DFT results

## Cs₂Ni₃Se₄ (Ibam)
r²SCAN results
E_form: -0.70 eV per atom

## MgPt₃Sn₅ (Imm2), (010) surface plane
r²SCAN results
vacuum work function: 4.67 eV

## Zn₃As₂Se₆ (I4̄3m), (211) surface plane
r2SCAN+rVV10 results
remark: may be polar
E_surf: 0.63 J/m2

## BeB₂N₂ (R3̄m)
r²SCAN results
average volume per atom: 6.1 Å³/atom

## Ti₄CuAu₃ (P4mm), neutral copper vacancy (V_{Cu}), Cu-rich conditions
PBEsol results
defect formation enthalpy ΔH_f: 1.34 eV

## ordered In₀.₆₂₅Ga₀.₃₇₅N (P4̄), (110) surface plane
r²SCAN results
E_surf: 1.65 J/m2

## lithium gadolinium molybdate (P2/c), (100) surface plane
r²SCAN results
ionization potential (IP): 7.53 eV

## Li₇NbO₆ (R3)
HSE06 results
average volume per atom: 9.1 Å³/atom

## V₄Mo₃Tc (Pmmm), (111) surface plane
r²SCAN results
vacuum work function: 4.05 eV

## ordered Mg₂.₄Zn₀.₆Pt₂ (R3m)
r²SCAN results
mass density: 9.56 g/cm3
energy relative to competing phases: 97 meV per atom
cohesive energy E_c: 3.96 eV per atom
N(E_F): 0.24 per eV per atom

## Zn₁₉Hf₃Zr₁₆NbN₄₀ (Cm)
r²SCAN results
theoretical VBM–CBM gap: 0.00 eV

## NaSn₂Sb₂ (C2/m)
r²SCAN results
average volume per atom: 31.1 Å³/atom

## CsBa₃Nb₄O₁₃ (P4/mmm)
r²SCAN results
incompressibility: 99 GPa

## ordered Na₀.₅Li₀.₅Zn₂Ta₂F₁₅ (P2/c)
r²SCAN results
average volume per atom: 14.2 Å³/atom

## YNi (Cmcm)
r²SCAN results
G: 21 GPa
Young's modulus: 59 GPa

## Cs2Pt4Ge3Si (Pnma)
r²SCAN results
total magnetic moment per atom: 0.00 μB per atom